First-principles data

With N12, we obtain for Co$_3$PdC (space group Pm$\bar{3}$m) (remark: without LO-TO splitting) a top zone-centre optical mode of 597 1/cm.
Calculations on MgRuNiAl (space group F-43m) with PET-OMat-S (machine-learned potential) (remark: without LO-TO splitting) yield a top zone-centre optical mode of 342 1/cm.
Calculations on Ti$_2$PtAl$_3$ (space group P3m1) with DFT (r2SCAN) (remark: without LO-TO splitting) yield a top zone-centre optical mode of 363 1/cm.
With PET-OMat-S (machine-learned potential), we obtain for CdBiSbTe (space group R3m) (on the lattice of CdInSbTe) (remark: without LO-TO splitting) a top zone-centre optical mode of 165 1/cm.
With DFT-PBEsol, we obtain for Zr$_4$GeSi (space group I422) (remark: without LO-TO splitting) a top zone-centre optical mode of 326 1/cm.
Calculations on BaCdSn$_2$Se$_4$ (space group C2/m) (on the lattice of PbCdSn2Se4) with DFT-PBEsol (remark: without LO-TO splitting) yield a top zone-centre optical mode of 168 1/cm.
With r2SCAN+D3(BJ), we obtain for HfZr$_2$Se$_3$Te$_3$ (space group P3m1) (at 3 GPa) (remark: without LO-TO splitting) a top zone-centre optical mode of 257 1/cm.
With SevenNet-l3i5+D3(BJ) (machine-learned potential), we obtain for Ag2O3 (space group Fdd2) (+3% uniaxial strain along [001]) (remark: without LO-TO splitting) a top zone-centre optical mode of 514 1/cm.
With DFT (r2SCAN), we obtain for CdZn$_3$Se$_3$Te (space group P3m1) (remark: without LO-TO splitting) a top zone-centre optical mode of 225 1/cm.
With rVV10, we obtain for HfPtSSe$_3$ (space group P3m1) (at 1.5 GPa) (remark: without LO-TO splitting) a top zone-centre optical mode of 288 1/cm.
Calculations on Ti$_3$ZnCo$_2$ (space group P4/mmm) with DFT (r2SCAN) (remark: without LO-TO splitting) yield a top zone-centre optical mode of 313 1/cm.
Calculations on Ta$_2$W$_2$Al (space group I4/mmm) with DFT-PBEsol (remark: without LO-TO splitting) yield a top zone-centre optical mode of 318 1/cm.
Calculations on Zr$_3$ZnAl$_2$ (space group P4/mmm) with PET-MAD-S 1.6 (machine-learned potential) (remark: without LO-TO splitting) yield a top zone-centre optical mode of 311 1/cm.
Calculations on ReTiMoS$_6$ (space group P3m1) with rVV10 (remark: without LO-TO splitting) yield a top zone-centre optical mode of 430 1/cm.
With SevenNet-l3i5+D3(BJ) (machine-learned potential), we obtain for Hg$_6$S$_2$Te$_3$Se (space group P1) (remark: without LO-TO splitting) a top zone-centre optical mode of 251 1/cm.
With PET-OMAD-S (machine-learned potential), we obtain for Pb$_6$S$_5$ (space group C2/m) (+1% biaxial strain in the (001) plane) (remark: without LO-TO splitting) a top zone-centre optical mode of 219 1/cm.